Th5Ir2H8O6 (I4/mmm) | r²SCAN+rVV10 | volume per atom 12 Å^3/atom